When the band of the wag of NH2 bonded to Hf and Si (one mode per cell) at the reacting site after the step N-H* + Hf(NEtMe)4 → N-Hf(NEtMe)3* + HNEtMe on NH₂-functionalized (101) face of α-cristobalite SiO₂ (4.9 groups/nm²) (1.6 nm² per periodic cell) is calculated with PBEsol (remark: such values missed their lab check in r2SCAN+rVV10; one of several forms of this termination; the product may have lower forms), the ω_harm is 870 cm-1. When the band of the umbrella of SiH3 bonded to Ge (one mode per cell) at the reacting site after the step SiH4(g) → SiH3* + H* (at two bonded surface atoms (bare Ge and bare Ge)) on (110)-oriented silicon with hydrogen surface termination outside the reaction site (1.3 nm² per periodic cell) is calculated with PBEsol (remark: the product may have lower forms), the ω_harm is 803 cm-1.